Calculated properties

| Formula | Space group | Case | Theory | Remark | Result |
|---|---|---|---|---|---|
| gaseous SnCl3(OSiH3) | - | name: trichloro(siloxo)tin | ωB97M-V//ωB97X-D3(BJ) | - | change in the anion's energy on relaxing from the neutral's geometry -1.34 eV |
| tBuCOOH adsorbed on amorphous Si2N2O with 1.7 NH2, 3.4 OH and 3.4 NH per nm² | - | non-dissociative adsorption, θ = 0.85 nm⁻² | r2SCAN+rVV10 | one small patch, and a learned potential made the glass; the surface is metastable, as it has a lower form | deformation energy of the surface 0.14 eV; deformation energy of the adsorbate 0.14 eV; interaction energy of the deformed adsorbate and surface -1.43 eV; nonlocal dispersion term of the adsorption energy -0.34 eV |
| a-InGaZnO<sub>4</sub> (low density, 4.75 g/cc) | - | O atom (bonded to 1 In and 2 Ga at 1.83 to 2.22 Å), quenched structure 7, no defects | r2SCAN with semicore states | such values missed their lab check; a learned potential made the glass | quadrupole coupling C_Q of ¹⁷O 3.82 MHz |
| zinc monoxide | - | nearest-neighbor N<sub>O</sub>–V<sub>Zn</sub> pair, charge +1, spin 1, about C1 symmetry, nucleus: O with 1 N at 1.24 Å, part of the defect, 1.24 Å from the atom with the most spin | HSE06 hybrid DFT | - | net p spin on the atom (in its PAW sphere) 0.718 electrons |
| GaAs | F-43m | Mg on Ga's site at the As core of the 90° Shockley partial, Burgers vector 1/6⟨112⟩, line along ⟨110⟩, glide plane (111), core structure: glide set, with the double-period reconstruction, one defect per 16.0 Å of line | r2SCAN meta-GGA | this method missed its lab check in Si; includes the potential of a charged line, which depends on the cell | binding energy to the dislocation (positive if they attract, Fermi level 0.2 eV above the valence band) 0.74 eV; binding energy to the dislocation (positive if they attract, Fermi level 0.82 eV above the valence band) 0.74 eV |
| bare Cu(111) | - | (cyclopentadienyl)tris(dimethylamido)hafnium adsorbed on a full inhibitor layer of methanesulfonic acid (bound by MeSO3H → CH3SO3* + ½ H2; 5.4 per nm²), less one molecule per cell,, 1.48 nm² cell | transition-state theory on r2SCAN+rVV10 | not checked against measurements; the reference layer relaxed to a lower form; with estimated vibrations | Arrhenius activation energy of molecular desorption (250 °C) 0.75 eV; log10 of the prefactor of molecular desorption in s⁻¹ (250 °C) 19.1; log10 of the rate constant of molecular desorption in s⁻¹ (150 °C) 10.2; log10 of the rate constant of molecular desorption in s⁻¹ (250 °C) 11.9; log10 of the rate constant of molecular desorption in s⁻¹ (350 °C) 13.1 |
| Si(001)-(2×1):H surface | - | band of the rock of SiH2 bonded to two Si (the lower in wavenumber of 2 such; one mode per cell) at the reacting site before the step H* + H* → H2(g) (with both atoms from the first of two neighbouring top atoms that aren't dimerised (SiH-H and SiH-H); each site atom also has an outer H), slab model with a cell area of 2.4 nm² | r2SCAN+rVV10 | not checked against measurements; this method's intensities are noisy on Si and Ge, and weak ones by twofold or more; less sure, as it couples to atoms that were held | infrared intensity (per cell, field normal to the surface) 0.0 km/mol |
| Al(C<sub>2</sub>H<sub>5</sub>)<sub>2</sub>Cl adsorbate on the Al/Rh-terminated RhAl(110) facet | - | - | optB88-vdW//rev-vdW-DF2 | the same calculation in rev-vdW-DF2 missed its lab check on binding energies | harmonic free energy of adsorption at 10 Pa (200 °C) -0.31 eV; harmonic free energy of adsorption at 10 Pa (300 °C) -0.02 eV; harmonic free energy of adsorption at 10 Pa (400 °C) 0.27 eV |
| an isolated pair of neutral Be and S atoms | - | lowest electronic state found, relative to the separate atoms | scalar-relativistic CCSD(T) | not checked against measurements | interaction energy (0.8 Å apart) 49.51 eV; interaction energy (0.9 Å apart) 33.38 eV; interaction energy (1 Å apart) 21.50 eV; interaction energy (1.1 Å apart) 12.61 eV; interaction energy (1.2 Å apart) 6.331 eV; interaction energy (1.3 Å apart) 2.158 eV |
| greenockite (cadmium monosulfide) | - | Na<sub>Cd</sub> center | r2SCAN+rVV10 | - | Bader charge of the Na atom (defect charge +1) 0.84 e; Bader charge of the Na atom (defect charge -1) 0.84 e |
| gaseous MoOBr2 | - | name: dibromooxomolybdenum | r2SCAN-D4//ωB97X-D3(BJ) | not checked against measurements | vertical ionization energy 8.91 eV; adiabatic ionization energy 8.72 eV; vertical electron affinity 1.86 eV; adiabatic electron affinity 1.97 eV; anion vertical detachment energy 2.01 eV |
| HBr adsorbed on the hydroxylated monoclinic HfO<sub>2</sub> (-111) surface (2.3 terminal OH/nm² and 2.3 bridging OH/nm²) | - | non-dissociative adsorption, θ = 0.76 nm⁻² | RPA@PBEsol//r2SCAN+rVV10 | not checked against measurements; at best metastable, as a reacted form is lower in r2SCAN+rVV10 | adsorption energy (negative if bound) -0.42 eV |